Within PBEsol ΔSCF on r2SCAN+rVV10 geometries, a surface Hf atom (bonded to 6 O, and to Cl of the adsorbate; 3.9 Å below the adsorbate-free surface's top heavy atom) beside intact adsorbed ZrCl4 on amorphous HfO2 with 6.7 F per nm² (coverage 0.84 per nm²) (remark: its lab check passed, but had no case like this; one small patch, and a learned potential made the glass; the surface is metastable, as it has a lower form; its calibration, in a metal, may not carry over; a bond of the surface opens; less sure for a transition metal in a compound) is found to have a Hf 4f7/2 core ionization energy (relative to the vacuum level of the surface with no adsorbate, calibrated using one experimental peak) of 22.06 eV.